Calculated properties

| crystal | symmetry | functional | result |
|---|---|---|---|
| RbLiUSe3 | P21/m | r2SCAN+rVV10 | first-neighbor distance r(Li–Se) 2.53 angstrom; first-neighbor distance r(U–Se) 2.75 angstrom; first-neighbor distance r(Rb–Se) 3.50 angstrom |
| C15H17N3O3 | P-1 | r2SCAN+rVV10 | first-neighbor distance r(H–N) 1.03 angstrom; first-neighbor distance r(C–H) 1.08 angstrom; first-neighbor distance r(C–O) 1.23 angstrom; first-neighbor distance r(C–N) 1.33 angstrom; C–C nearest-neighbor distance 1.39 angstrom |
| Ag2CdSBr2 | Cmc21 | r2SCAN+rVV10 | first-neighbor distance r(Cd–S) 2.44 angstrom; first-neighbor distance r(Ag–S) 2.45 angstrom; first-neighbor distance r(Ag–Br) 2.68 angstrom |
| Sc4PtAl | F-43m | DFT-r2SCAN | first-neighbor distance r(Sc–Pt) 2.66 angstrom; Al–Al nearest-neighbor distance 2.91 angstrom; first-neighbor distance r(Sc–Al) 3.04 angstrom |
| KYCdCl6 | P-31c | r2SCAN+rVV10 | first-neighbor distance r(Cd–Cl) 2.63 angstrom; first-neighbor distance r(Y–Cl) 2.64 angstrom; first-neighbor distance r(K–Cl) 3.09 angstrom |
| PbEuBr4 | R-3m | r2SCAN+rVV10 | first-neighbor distance r(Eu–Br) 3.01 angstrom; first-neighbor distance r(Pb–Br) 3.04 angstrom |
| Zr5Rh6Zn | Immm | DFT-r2SCAN | first-neighbor distance r(Zr–Rh) 2.72 angstrom; first-neighbor distance r(Rh–Zn) 2.81 angstrom |
| Tl4Sc3USe8 | R-3m | r2SCAN+rVV10 | first-neighbor distance r(Sc–Se) 2.74 angstrom; first-neighbor distance r(U–Se) 2.88 angstrom; first-neighbor distance r(Tl–Se) 3.19 angstrom |